Simulation summary

MgZnO₂ (magnesium zinc oxide) [P4/mmm], (110) facet, 10.6 Å film
functional: HSE06@PBE
ionization potential: 5.87 eV

InGaP₂ (indium gallium phosphide) [P3m1], (11-20) facet, 4.0 Å film
functional: PBEsol+D3
electron affinity: 3.70 eV

phenacite-type Ge₃N₄
functional: DFT-LDA
volume: 12.3 Å³ per atom

TiGeSi(001) [C2/c], 8.6 Å film
functional: vdW-DF2
remark: doubtful: it includes the strain energy of another functional's geometry
surface energy: 1.17 J/m²

Nb₂WCN₂ [Amm2], Ta_Nb (next to 2 C and 4 N), 1 in 10
functional: GGA-PBEsol
density of states within about 0.4 eV of the Fermi level: 0.173 states/eV per atom

WSiC₂ [P6₃mc], Bi_Si, 5.56% Bi
functional: DFT-LDA
density of states within about 0.4 eV of the Fermi level: 0.383 states/eV per atom

2H-VTe₂ [P6₃/mmc]
functional: r²SCAN
density of states at the Fermi level: 0.145 states/eV per atom
spin polarisation near the Fermi level: 44.84 %
largest spin moment on one atom: 1.168 μB

cubic ScN(001), 13.6 Å film
functional: optB88-vdW
electron affinity: 3.51 eV

β-Ga2Se3 [Cc], Pb substituting for Ga (site 2 of 2), 1 in 12
functional: GGA-PBE
remark: doubtful: the moment doesn't fit the electron count, so bands are partly filled on this k-mesh
net spin moment of the cell: 0.653 μB
largest spin moment on one atom: 0.073 μB

InGa2N3 [Cm]
functional: GGA-PBE
mean electron effective mass: 0.08 electron masses

Al₂CS(11-20) [R3m], 6.9 Å film
functional: PBE+D2
theoretical band gap: 1.13 eV

hcp Ag(0001), 14.1 Å film
functional: GGA-PBEsol
work function: 4.65 eV
experiment: Ag (Fm-3m): work function = 4.7 eV (photoelectric)

rocksalt YBi(001), 12.7 Å film
functional: RPBE
density of states within about 0.2 eV of the Fermi level: 0.126 states/eV per atom

Tl3Cl2I [P-6m2], neutral I vacancy, 24-atom cell
functional: GGA-PBEsol
remark: doubtful
net spin moment of the cell: 0.108 μB
largest spin moment on one atom: 0.013 μB

orthorhombic perovskite BaPbO₃
functional: HSE06@PBE
theoretical band gap: 0.48 eV

CdZn₅S₄Te₂ [Cm]
functional: MACE-MPA-0+D3(BJ) (machine-learned potential)
formation energy: -0.65 eV per atom

3R-InSe, freestanding sheet, 1 layer
functional: r2SCAN+D3(BJ)
mean electron effective mass: 0.20 electron masses

Ga₂SiTe(11-20) [P3m1], 4.1 Å film
functional: HSE06+D3(BJ)
ionization potential: 5.57 eV

KNaTe (potassium sodium telluride) [Pnma], (001) facet, 13.9 Å film
functional: GGA-PBEsol
surface energy: 0.30 J/m²

intermetallic Ir₃Pt(0001) [P6₃/mmc], 4.5 Å film
functional: rVV10
work function: 5.63 eV

Ga₂Al₂P₃N [Fmm2]
functional: PET-OMat-S (machine-learned potential)
shear modulus (Hill average): 54.91 GPa
Young's modulus (Hill average): 137.6 GPa
highest zone-centre vibration of the computed cell: 593.5 cm⁻¹
energy of mixing from GaAlP2 and GaAlN2 in the P-4m2 structure: 102.1 meV/atom

AgBiPCl, S_P in a sheet, under +1% of biaxial strain in its plane, 25% S
functional: HSE
remark: doubtful
electron affinity: 3.82 eV

2H-GaS, freestanding sheet, 4 layers
functional: r2SCAN+D3(BJ)
electron affinity: 3.97 eV

Al₃NP₂ [Pm]
functional: r²SCAN
remark: doubtful
hole mass (harmonic mean over directions): 0.417 m_e

InN (indium nitride), (11-20) facet, 3.5 Å film
functional: GGA-PBE
surface energy: 1.05 J/m²

Sr₂MgReO₆ (strontium magnesium rhenium oxide) [Fm-3m], F_O, 1 in 24
functional: GGA-PBE
remark: doubtful
substitution energy: -0.42 eV

GeSeS [Ima2]
functional: DFT-LDA
remark: doubtful: it includes the strain energy of another functional's geometry
energy of mixing from GeSe2 and GeS2 in the Ibam structure: 3.654 meV/atom

anti-CdI2-type Ta₂C(10-10), 8.1 Å film
functional: GGA-PBEsol
density of states within about 0.2 eV of the Fermi level: 0.829 states/eV per atom

GeSi₂C₂Sn [Cm]
functional: PET-OMAD-S (machine-learned potential)
formation energy: 0.29 eV per atom

NbMoS4 [Cm], sheet, 1 layer
functional: r²SCAN
remark: doubtful: it includes the strain energy of another functional's geometry
formation energy: -1.08 eV per atom

Zr₂NiZnGe₂ (zirconium nickel zinc germanide) [Immm]
functional: SevenNet-l3i5 (machine-learned potential)
lowest optical phonon at the zone centre (negative if imaginary): 91.51 cm⁻¹

Al₄AsP₂Sb [Cm]
functional: PET-OMat-S (machine-learned potential)
shear modulus (Hill average): 38.93 GPa
Young's modulus (Hill average): 97.98 GPa
highest zone-centre vibration of the computed cell: 416.6 cm⁻¹
energy of mixing from Al4As3Sb and Al4P3Sb in the Cm structure: -1.814 meV/atom